Calculated properties

formula; symmetry; method; formation energy [eV/atom]
orthorhombic Pb₃CdS₃Se; Pmmm; mBEEF; -0.52
tetragonal GaIn₂Zr; I4/mmm; TPSS; -0.38